1. vacancy-compensated Ti-doped rocksalt Al0.67Sc0.33N (Ti on 18.8% and vacancies on 6.25% of all cation sites), stress-free, one quasi-random Al20Sc16Ti9N48 cell: PBEsol (remark: the same calculation in HSE06 missed its lab check) calculated energy gap (counting any defect levels) 0.14 eV
2. rutile TiO2 with 2 Ti replaced by Al and 1 oxygen vacancy in a supercell of 8 formula units, lowest arrangement found, (101) film clamped to the lattice of SnO2, space group P1: LDA (remark: not checked against measurements) calculated energy gap 2.18 eV
3. Hf0.5Zr0.5O2 in the polar orthorhombic Pca2_1 phase, stress-free, one quasi-random Hf16Zr16O64 cell: HSE06 on r2SCAN+rVV10 geometries calculated energy gap 5.72 eV
4. 180° domain boundary on (21-30) in wurtzite BN, an IDB* with a kink every 2½ cells, whose step moves those kinks, at +2% biaxial strain across the polar axis: HSE06 on r2SCAN+rVV10 geometries (remark: not checked against measurements; small changes of the gap are unreliable) calculated energy gap (of a single domain, on the supercell's k-mesh) 6.69 eV, calculated energy gap (with the walls, on the supercell's k-mesh) 6.72 eV, valence band edge relative to the single-domain value -0.01 eV, ΔE_CBM (vs. single domain) 0.02 eV
5. Ruddlesden–Popper (RP) compound Ca3Zr2O7, (001) film at -2% biaxial strain, space group Cmc21: HSE06 on r2SCAN+rVV10 geometries (remark: not checked against measurements) calculated energy gap 5.78 eV
6. polar orthorhombic (Pca21) Hf0.5Zr0.5O2 with Sc on 3.12% of the cation sites and Ta on 3.12% of the cation sites, stress-free, one quasi-random Hf15Zr15ScTaO64 cell: LDA (remark: not checked against measurements) calculated energy gap (counting any defect levels) 3.69 eV
7. charge-compensated Zn-doped HfO2, space group Pbcn (No. 60), 9.38% cation-site doping, 4.69% of O sites vacant, stress-free, one quasi-random Hf29Zn3O61 cell: r2SCAN+rVV10 (remark: not checked against measurements) calculated energy gap (counting any defect levels) 3.76 eV
8. polar orthorhombic (Pca21) ZrO2 with In on 12.5% of the cation sites and Ta on 12.5% of the cation sites, stress-free, one quasi-random Zr24In4Ta4O64 cell, uniform polarization reversal with oxygen crossing the cation planes, through Pbcm: HSE06 on r2SCAN+rVV10 geometries calculated energy gap (at the transition state) 5.12 eV
9. vacancy-compensated Gd-doped Hf0.5Zr0.5O2 (monoclinic, P21/c) with 6.25% Gd on cation sites and 1.56% vacancies on O sites, clamped to the polar phase's (111) plane at +3% biaxial strain, in its own lowest orientation, one quasi-random Hf15Zr15Gd2O63 cell: LDA (remark: not checked against measurements; 4f levels left out) calculated energy gap (counting any defect levels) 3.69 eV
10. HfO2:Ce (Pca2₁, Ce on 6.25% of cation sites), (111) film at +2% biaxial strain, one quasi-random Hf30Ce2O64 cell, uniform polarization reversal with the polar and spacer layers swapping roles: HSE06 on r2SCAN+rVV10 geometries (remark: another path to the same state is lower) calculated energy gap (at the transition state) 4.10 eV
11. wurtzite AlN with La on 8.33% of the cation sites, (0001) film at -2% biaxial strain, one quasi-random Al44La4N48 cell: r2SCAN (remark: the same calculation in HSE06 missed its lab check) calculated energy gap (counting any defect levels) 3.46 eV
12. rutile-structured TiO2 with Ti-site co-substitution of 1 Mg and 2 Ta per 8-f.u. supercell, lowest arrangement found, stress-free, space group Imm2: LDA (remark: not checked against measurements) calculated energy gap 2.04 eV
13. Zr-doped zinc-blende AlN (6.25% of cation sites) with 2.08% compensating cation vacancies, stress-free, one quasi-random Al44Zr3N48 cell: HSE06 on r2SCAN+rVV10 geometries (remark: this method missed its lab check) calculated energy gap (counting any defect levels) 2.91 eV
14. tetragonal (P42/nmc) Hf0.5Zr0.5O2 co-doped with Y on 12.5% and Ce on 6.25% of the cation sites, with compensating vacancies on 3.12% of the O sites, stress-free, one quasi-random Hf13Zr13Y4Ce2O62 cell: r2SCAN+rVV10 (remark: not checked against measurements; the tetragonal cell is distorted, and is tetragonal only on average; nearer to cubic than to tetragonal) calculated energy gap (counting any defect levels) 2.16 eV
15. Ca-doped anatase TiO2 with 1 Ca substituting for Ti and 1 oxygen vacancy per 16 formula units, lowest arrangement found, stress-free, space group Pm: DD-PBE0 on r2SCAN+rVV10 geometries (remark: not checked against measurements; functionals give different space groups) calculated energy gap 3.70 eV
16. centrosymmetric orthorhombic (Pbcn) HfO2 with Ce dopants on 12.5% of the metal sites, stress-free, one quasi-random Hf28Ce4O64 cell: HSE06 on r2SCAN+rVV10 geometries (remark: not checked against measurements) calculated energy gap (counting any defect levels) 4.00 eV